DFT results

Compound, Symmetry, System, Method, Remark, Formation enthalpy [eV]
WIr2Co, Amm2, "neutral tungsten-on-iridium antisite (site 3 of 3), 32-atom cell, from the pure elements", r2SCAN meta-GGA, doubtful, 1.07
CuSeO4, C2/c, "neutral helium interstitial, 36-atom cell, from the pure elements", r2SCAN+D4, doubtful: it includes the strain energy of another functional's geometry, 0.23
TaRh7, Fm-3m, "neutral oxygen interstitial, 32-atom cell, Rh-rich", r2SCAN+D3(BJ)-ATM, -, 0.30
SrCaNI, P6_3mc, "neutral calcium vacancy, 32-atom cell, from the pure elements", PET-OMat-S+D3(BJ) (machine-learned potential), -, 4.77
MgRh4In3, I4/mmm, "neutral indium-on-magnesium antisite, 32-atom cell, from the pure elements", GGA-PBEsol, -, 0.47
TiNb2Al2, P4/mbm, "neutral titanium vacancy, 30-atom cell, from the pure elements", HSE06 hybrid DFT, doubtful: it includes the strain energy of another functional's geometry, 4.30
Co7Ge4, P-6m2, "neutral cobalt vacancy (site 2 of 4), 33-atom cell, Co-rich", PET-OMat-S (machine-learned potential), -, 0.71
Ca8Sb5P, I-4, "neutral Sb interstitial, 28-atom cell, from the pure elements", GAM, doubtful: it includes the strain energy of another functional's geometry, 0.91
BaPtS6, P-1, "neutral S vacancy (next to 1 S), 24-atom cell, from the pure elements", r2SCAN meta-GGA, -, 0.27
Ba2MnPt3Sn4, P-4m2, "neutral tin vacancy (site 1 of 3), 30-atom cell, from the pure elements", PET-OMat-S (machine-learned potential), -, 1.69
InAlN2, Pmn2_1, "neutral indium vacancy (site 1 of 2), 32-atom cell, from the pure elements", GGA-PBEsol, -, 6.12
YSc3C2S2, P3m1, "neutral interstitial carbon, 32-atom cell, from the pure elements", r2SCAN+SOC, doubtful: it includes the strain energy of another functional's geometry, 1.27
Hf4ZrSTe9, -, "neutral Hf vacancy (site 2 of 4) in a sheet, 30-atom cell, from the pure elements", GAM, doubtful: it includes the strain energy of another functional's geometry, 2.30
CsNaPb2Br6, R3, "neutral sodium vacancy, 40-atom cell, from the pure elements", MACE-MPA-0 (machine-learned potential), -, 2.91
In2Ga3P3S3, Pm, "neutral P vacancy (next to 4 Ga), 33-atom cell, from the pure elements", r2SCAN+D4, -, 3.86
Sc2NiAg, P4/mmm, "neutral silver-on-scandium antisite, 32-atom cell, from the pure elements", GGA-PBEsol, -, 0.50